[PBE0-D3(BJ)] gaseous [Cd(NEt2)2]2: shortest Cd-N distance (centre to ligand) = 2.050 Å, longest Cd-N distance (centre to ligand) = 2.265 Å, intrinsic atomic orbital charge on the central Cd = 1.34 e, Bader charge on the central Cd = 1.05 e, distance between the two central atoms = 3.227 Å
[r2SCAN] 4H-SiC (P6_3mc, No. 186), F substituting for C paired with P substituting for C (F(C)–P(C)), 4H structure, charge state +2, at the carbon site coordinated by 4 silicon atoms at 1.89 Å (remark: such values missed their lab check): initial-state C 1s binding-energy shift from the perfect crystal (mean over 2 atoms 2.5 Å from the defect's centre) = 0.85 eV, initial-state C 1s binding-energy shift from the perfect crystal (one atom 3.1 Å from the defect's centre) = 0.73 eV, initial-state C 1s binding-energy shift from the perfect crystal (mean over 2 atoms 3.4 Å from the defect's centre) = 1.19 eV, initial-state C 1s binding-energy shift from the perfect crystal (one atom 3.8 Å from the defect's centre) = 0.73 eV, initial-state C 1s binding-energy shift from the perfect crystal (one atom 3.9 Å from the defect's centre) = 0.69 eV, initial-state C 1s binding-energy shift from the perfect crystal (one atom 4.4 Å from the defect's centre) = 1.03 eV
[HSE06 on r2SCAN geometries] amorphous In-Ga-Zn oxide (In:Ga:Zn = 5:1:6), In atom (neighbours O at 2.09, 2.14, 2.19, 2.22, 2.23 and 2.25 Å; nearest metal Zn at 3.00 Å; 5.55 Å from the defect) at an O vacancy (charge +1; the missing O was bonded to 2 In and 2 Zn; nearest metals Zn at 2.0 Å, In at 2.0 Å, In at 2.1 Å, Zn at 2.2 Å and Zn at 3.1 Å) (remark: not checked against measurements; a learned potential made the glass; it may ionize in a larger cell; this method's Ga and In couplings were 30 to 70% too small in two measured radicals; the isotropic part lacks core polarization; this form is never the stable one in HSE06): isotropic ¹¹⁵In hyperfine coupling = 51.3 MHz, principal ¹¹⁵In hyperfine value (smallest in size) = 50.1 MHz, principal ¹¹⁵In hyperfine value (middle in size) = 50.2 MHz, principal ¹¹⁵In hyperfine value (largest in size) = 53.7 MHz
[CCSD(T)//ωB97X-D3(BJ)] gas-phase dissociation CF3COMe → CF3 + CH3CO, parent molecule: 1,1,1-trifluoroacetone (remark: not checked against measurements): bond dissociation energy at 0 K = 3.63 eV
[ωB97M-V/C-PCM//B3LYP-D4] aqueous Ge(SiH3)2(OH)-SiH3 + F⁻ reaction (Ge–Si cleavage, SiGe cluster model), 3 extra explicit H2O, [etchant] = 1 M, associative pathway (remark: this method missed its lab check; no saddle was found, so a constrained structure stands in for it): Gibbs energy of the first transition state relative to the separated reactants (Ge-F forms, 25 °C) = 59.5 kJ/mol
[r2SCAN] low-density amorphous InGaZnO4 (5.24 g/cm³), Zn atom (bonded to 4 O; 3.45 Å from the defect) at interstitial H (charge -1; as a hydroxyl; nearest metals Zn at 2.5 Å, Ga at 2.5 Å, In at 2.6 Å, In at 2.7 Å and Zn at 3.0 Å) (remark: not checked against measurements; a learned potential made the glass; metals trap two of the electrons, and in HSE06 such forms are almost never as stable as charge +1; includes a lasting rearrangement of the glass; without the cell's charged background, about 0.2 eV higher per unit of positive charge; with the core hole its sign may differ): initial-state Zn 1s binding-energy shift (relative to its element's mean in the defect-free film) = 0.19 eV, initial-state Zn 1s binding-energy shift (relative to the same atom without the defect) = 0.50 eV
[r2SCAN] baddeleyite (ZrO2), F substituting for O paired with N substituting for O (F(O)–N(O)), ground-state structure at each charge state q (remark: the pair may not be bound; not checked against measurements): relaxation volume (charge +3, Fermi level at the valence band top) = 3.6 Å³, relaxation volume (charge +3, Fermi level at the conduction band bottom) = 3.9 Å³
[PBEsol] sphalerite-type Al0.75Sc0.25N with Ti occupying 12.5% of the cation sublattice and compensating vacancies occupying 4.17% of it, σ = 0, single SQS configuration, Al28Sc12Ti6N48 (remark: not checked against measurements): energy relative to the wurtzite phase = 114.3 meV per formula unit